{"compound": "α-cristobalite SiO₂ (101) with a trimethylsiloxy grafting density of 2.4 nm⁻² and a surface OH density of 2.4 nm⁻²", "system": "C atom (in a molecule with no bond to the surface; bonded to 2 H and 2 C; one of 2 alike) of intact adsorbed BuNH2, at a coverage of 0.61/nm²", "method": "r2SCAN ΔSCF on r2SCAN+rVV10 geometries", "remark": "not checked against measurements; one of several forms of this termination", "core-level C 1s binding-energy shift (relative to C bonded to 2 H and 2 C in gaseous BuNH2, a mean over 2 such atoms) [eV]": -0.82, "initial-state part of the C 1s shift (relative to C bonded to 2 H and 2 C in gaseous BuNH2, a mean over 2 such atoms) [eV]": 0.10, "final-state (screening) part of the C 1s shift (relative to C bonded to 2 H and 2 C in gaseous BuNH2, a mean over 2 such atoms) [eV]": -0.92}